{"compound": "Ca5VO6", "space_group": "C2/m", "method": "r2SCAN+U", "splitting between the top valence band and the next same-spin band [eV]": 0.00}
{"compound": "Mn2(PO4)Cl", "space_group": "Pna21", "method": "r2SCAN+U", "splitting between the top valence band and the next same-spin band [eV]": 0.00}
{"compound": "KLiFeCl5", "space_group": "C2/c", "method": "r2SCAN+U+rVV10", "splitting between the top valence band and the next same-spin band [eV]": 0.00}
{"compound": "TlRuBrCl6", "space_group": "P1", "method": "r2SCAN+rVV10", "splitting between the top valence band and the next same-spin band [eV]": 0.42}
{"compound": "MgCo2F6", "space_group": "R3", "method": "r2SCAN+U", "splitting between the top valence band and the next same-spin band [eV]": 0.00}
{"compound": "La4Ni3O8", "space_group": "I4/mmm", "method": "r2SCAN+U", "splitting between the top valence band and the next same-spin band [eV]": 0.26}
{"compound": "FrPdF3", "space_group": "Pm-3m", "method": "r²SCAN", "splitting between the top valence band and the next same-spin band [eV]": 0.00}
{"compound": "Tl3Y3NpSe8", "space_group": "R-3m", "method": "r2SCAN+rVV10", "splitting between the top valence band and the next same-spin band [eV]": 0.49}
{"compound": "Rb3Bi3UTe8", "space_group": "R-3m", "method": "r2SCAN+rVV10", "splitting between the top valence band and the next same-spin band [eV]": 0.00}
{"compound": "NaCa2PuTe4", "space_group": "P2/m", "method": "r2SCAN+rVV10", "splitting between the top valence band and the next same-spin band [eV]": 0.14}
{"compound": "C7H13FeNO9", "space_group": "P-1", "method": "r2SCAN+U+rVV10", "splitting between the top valence band and the next same-spin band [eV]": 1.00, "energy distance to the opposite-spin VBM [eV]": 0.20}
{"compound": "Gd2MnN3", "space_group": "Immm", "method": "r²SCAN", "splitting between the top valence band and the next same-spin band [eV]": 0.13}